{"compound": "pristine (010) facet of β-phase Ga2O3", "system": "Cl atom (in Cl3Ti; bonded to Ti, and to Ga of the surface; one of 2 alike) of the adsorbed product of the step TiCl4 → TiCl3* + Cl*, surface coverage 0.73 nm⁻²", "method": "r²SCAN+rVV10", "remark": "the surface is metastable, as it has a lower form; the product may have lower forms", "bond length Cl-Ti [Å]": 2.58, "bond length Cl-Ga (to the surface) [Å]": 2.25, "height above the adsorbate-free surface's top heavy atom [Å]": 1.9}